Simulation summary

compound & space group & functional & ρ [g/cm3] & mean distance to the closest neighbouring atom [angstrom] & cell length a [angstrom] & cell parameter along the b axis [angstrom] & cell length c [angstrom] & mean Te-site bond distance (CN = 4) [angstrom] \\
\hline
AgAlTe$_2$ & Pna2$_1$ & HSE06 & 5.244 & 2.664 & 7.561 & 8.964 & 7.290 & 2.721 \\